First-principles data

Calculations on a defect pair of oxygen-site sulfur and oxygen-site nitrogen in monoclinic HfO$_{2}$ (charge +1, on the O site with 3 Hf at 2.04 to 2.14 Å, atom: Hf with 5 O at 2.06 to 2.22 Å, 1 N at 2.22 Å and 1 S at 2.42 Å, 2.2 Å from the defect) with PBEsol ΔSCF on r²SCAN geometries (remark: such values missed their lab check, which had only other elements; the frozen core may make Hf's shifts 10 to 20% too large) yield a core-level Hf 4f binding-energy shift (relative to the perfect crystal) of -0.15 eV.
With PBEsol ΔSCF on r²SCAN geometries, we obtain for a defect pair of the zirconium vacancy and oxygen-site fluorine in monoclinic HfO$_{4}$Zr (Pc, #7) (polar orthorhombic phase, Hf and Zr in alternate (001) planes, charge -3, on the O site with 2 Zr at 2.04 to 2.16 Å and 1 Hf at 2.13 Å, atom: Hf with 6 O at 2.02 to 2.26 Å and 1 F at 2.11 Å, 2.1 Å from the defect) (remark: such values missed their lab check, which had only other elements; the frozen core may make Hf's shifts 10 to 20% too large) a core-level Hf 4f binding-energy shift (relative to the perfect crystal) of -0.16 eV.
Calculations on a Hf atom (bonded to 7 O at 2.04 to 2.36 Å; 5.4 Å into the amorphous HfO2 from the interface) in a stack of amorphous HfO2 on amorphous SiO2 (model 2) with r²SCAN ΔSCF on HSE06 geometries (remark: atoms' shifts narrowly missed their lab check; one small model of the interface; the frozen core made Hf's shifts 21% too large in test molecules) yield a core-level Hf 4f binding-energy shift (relative to the mean line inside the amorphous HfO2) of 0.28 eV.
Calculations on a Hf atom (bonded to 7 O at 2.04 to 2.25 Å; 3.4 Å into the amorphous HfO2 from the electrode's outer plane) in a stack of TiN(001)/amorphous HfO$_{2}$/TiN(001) with an excess of 5.2 O atoms nm⁻² with LAK ΔSCF on r²SCAN geometries (remark: atoms' shifts narrowly missed their lab check; one small model of the interface; the stack has a lower, rebuilt form; the shift's zero is unsure by a few tenths of an eV; the frozen core made Hf's shifts 21% too large in test molecules) yield a core-level Hf 4f binding-energy shift (relative to the mean line 3 to 5.5 Å from the metal in the amorphous HfO2) of -0.06 eV.